With PET-OMAD-S (machine-learned potential), we obtain for TiRhAl2 (P4/mmm) a stiffness matrix element C44 of 106.7 GPa, a Poisson's ratio (Voigt–Reuss–Hill average) of 0.254, a longitudinal sound velocity vl (polycrystalline) of 6.465 km/s, a transverse acoustic velocity vT in polycrystalline form of 3.714 km/s and a Debye temperature (elastic) of 503.1 K.
With SevenNet-0 (machine-learned potential), we obtain for tetragonal BeMgGeSiAs₄ (I4̄) a Hill shear modulus of 20.26 GPa, a Young's modulus (Voigt–Reuss–Hill average) of 54.85 GPa, a stiffness matrix element C11 of 83.05 GPa, a stiffness matrix element C12 of 54.53 GPa, a stiffness matrix element C13 of 50.88 GPa and a stiffness matrix element C33 of 83.19 GPa.